Within MACE-MPA-0 (machine-learned potential), Cr8Ni (I4/mmm, #139) (remark: without LO-TO splitting) is found to have a highest phonon wavenumber at q = 0 (without LO–TO splitting) of 285 cm⁻¹.

AuGa2InP4 (P-42m, #111) was studied in PET-OMat-S (machine-learned potential) (remark: without LO-TO splitting), where its highest phonon wavenumber at q = 0 (without LO–TO splitting) equals 337 cm⁻¹.

Within rVV10, C6H8N2O4S (P21/m) (remark: without LO-TO splitting) is found to have a highest phonon wavenumber at q = 0 (without LO–TO splitting) of 3231 cm⁻¹.

C2H2BClF3N (P-1) (at 1.5 GPa) was studied in r2SCAN+D3(BJ) (remark: without LO-TO splitting), where its highest phonon wavenumber at q = 0 (without LO–TO splitting) equals 3166 cm⁻¹.

CaIr2Pb7 (I4/mmm, #139) was studied in PBEsol (remark: without LO-TO splitting), where its highest phonon wavenumber at q = 0 (without LO–TO splitting) equals 151 cm⁻¹.

Within r2SCAN, Cd2Pd3Sc (P4/mmm, #123) (remark: without LO-TO splitting) is found to have a highest phonon wavenumber at q = 0 (without LO–TO splitting) of 249 cm⁻¹.

Within HSE06, Nb10Sn7 (P-31m, #162) (remark: without LO-TO splitting) is found to have a highest phonon wavenumber at q = 0 (without LO–TO splitting) of 274 cm⁻¹.

Within PET-OMAD-S (machine-learned potential), Zr5TaSi4 (P4/m) (remark: without LO-TO splitting) is found to have a highest phonon wavenumber at q = 0 (without LO–TO splitting) of 402 cm⁻¹.